Simulation summary

compound	space group	system	functional	remark	result	experiment
Cu<sub>6</sub>InSn	P-6m2, No. 187	-	PBEsol	-	calculated band gap 0.00 eV	-
La<sub>6</sub>N<sub>2</sub>O<sub>2</sub>S<sub>3</sub>Se	Cm, No. 8	-	r2SCAN+D3(BJ)-ATM	doubtful: it includes the strain energy of another functional's geometry	energy of mixing from La3NOS2 and La3NOSe2 in the C2/m structure 9.420 meV/atom	-
Na<sub>2</sub>RbS<sub>6</sub>Sc<sub>3</sub>	Cm, No. 8	-	LDA	doubtful: it includes the strain energy of another functional's geometry	energy of formation -2.00 eV/atom	-
Al<sub>3</sub>As<sub>2</sub>P	P3m1, No. 156	+2.4% biaxial strain in the (0001) plane	PET-OMat-S+D3(BJ) (machine-learned potential)	-	energy relative to the unstrained cell 12.82 meV/atom; mean in-plane stress, positive in tension 3.808 GPa	-
AuSbSr<sub>2</sub>	Fm-3m, No. 225	-	HSE06	-	calculated smallest direct gap 0.971 eV	-
Ag<sub>2</sub>NbTa<sub>2</sub>W	Cmmm, No. 65	-	r2SCAN+SOC	-	calculated band gap 0.00 eV	-
Sc2Ag3	I4/mmm	-	PET-OMat-S (machine-learned potential)	-	bulk modulus 80 GPa	-
GaGe<sub>2</sub>InO<sub>7</sub>	Imma, No. 74	-	LDA	-	hole mass (harmonic mean over directions) 1.606 m_e	-
Zn3S2Te	I-4m2	+2.4% biaxial strain in the (001) plane	HSE06	-	volume 23.1 Å³/atom	-
rock-salt CdS	-	-0.5% uniaxial strain along [110]	sX-LDA	-	calculated smallest direct gap 2.228 eV	unstrained CdS (P63mc): band gap = 2.53 eV (298 K)
As<sub>2</sub>Ga<sub>5</sub>P<sub>2</sub>Sb	R3m, No. 160	-	r2SCAN	-	lattice constant a 4.011 Å; lattice constant c 49.23 Å; density 4.953 g/cm³; mean distance to the nearest neighbour 2.419 Å; shortest distance from Ga to its first shell of neighbours 2.350 Å; longest distance from Ga to its first shell of neighbours 2.641 Å	-
Sc<sub>2</sub>CH<sub>2</sub>	P-3m1, No. 164	-	r2SCAN+D3(BJ)	-	lowest optical phonon at the zone centre (negative if imaginary) 219.8 cm⁻¹	-
MgSn<sub>5</sub>	P-62m, No. 189	-	HSE06	doubtful: it includes the strain energy of another functional's geometry	energy of formation 0.11 eV/atom	-
MgSnZn	F-43m, No. 216	-	r2SCAN	-	density 5.340 g/cm³; mean distance to the nearest neighbour 2.761 Å; lattice constant a 6.376 Å; mean distance from the Zn site to its 8 nearest neighbours 2.761 Å	-
Rb2CrF5	P4/mmm	+4.5% biaxial strain in the (001) plane	PBEsol	-	highest zone-centre vibration of the computed cell 621.1 cm⁻¹; largest spin moment on one atom 2.470 μB; energy relative to the unstrained cell 9.666 meV/atom; mean in-plane stress, positive in tension 1.721 GPa	-
Cs<sub>2</sub>HgI	Cmcm, No. 63	on the lattice of Cs2HgBr	BEEF-vdW	-	density of states within about 0.2 eV of the Fermi level 0.536 states/eV per atom	-
Ca<sub>2</sub>O<sub>3</sub>V	Immm, No. 71	+0.8% uniaxial strain along [010]	PBEsol+DMFT	-	largest lasting moment of a d shell in the paramagnet 2.929 μB; largest instantaneous moment of a d shell 3.000 μB	-
Co<sub>5</sub>MnPt<sub>2</sub>	I4/mmm, No. 139	-	r2SCAN	-	net moment 1.77 μB/atom	-
CdMgS<sub>3</sub>SeZn<sub>2</sub>	Cm, No. 8	-	r2SCAN	-	hole mass (harmonic mean over directions) 0.477 m_e; highest zone-centre vibration of the computed cell 361.3 cm⁻¹; energy of mixing from MgCdZn2Se4 and MgCdZn2S4 in the I-42m structure 4.330 meV/atom	-
A15 Zr3Au	Pm-3n	-	PBEsol	-	density of states within about 0.2 eV of the Fermi level 1.033 states/eV per atom	-
AgAlTe<sub>2</sub>	P3m1, No. 156	-	r2SCAN+D3(BJ)	doubtful: the gap is so narrow that the bands may be inverted	hole mass (harmonic mean over directions) 0.357 m_e	-
AlCa<sub>2</sub>NaS<sub>4</sub>	I-42m, No. 121	-	r2SCAN	without LO-TO splitting	top optical phonon 429 cm-1	-
CsNO<sub>2</sub>	C2, No. 5	-	DD-r2SCANH	-	calculated smallest direct gap 7.717 eV	-
AsRhTi	P-62m, No. 189	-	TPSS	-	density of states within about 0.2 eV of the Fermi level 0.607 states/eV per atom	-